Computed values

According to r²SCAN+rVV10, a free-standing (001) film of 6 cation layers cut from β (C2/m) Ga2O3 (indexed on a 12.2 × 3.0 × 5.8 Å cell, 2×1 cell, with 4 HF taken up on each face per 37 Å² cell) (remark: not checked against measurements) has an interlayer spacing between cation layers 1 and 2 (numbered from the surface, averaged over both faces) of 2.712 Å, an interlayer spacing between cation layers 2 and 3 (numbered from the surface, averaged over both faces) of 2.932 Å and an interlayer spacing between cation layers 3 and 4 (numbered from the surface, averaged over both faces) of 2.713 Å.
At the r²SCAN+rVV10 level, a free-standing (111) film of 4 cation layers cut from non-polar orthorhombic (Pbcn) Hf0.5Zr0.5O2 (indexed on a 4.9 × 5.7 × 5.2 Å cell, Hf and Zr in alternate planes, bare) (remark: not checked against measurements; it may have no barrier to the lower form; only metastable) shows a d_1,2 (cation layers numbered from the higher-E_vac surface) of 3.032 Å, a d_2,3 (cation layers numbered from the higher-E_vac surface) of 3.046 Å and a d_3,4 (cation layers numbered from the higher-E_vac surface) of 3.028 Å.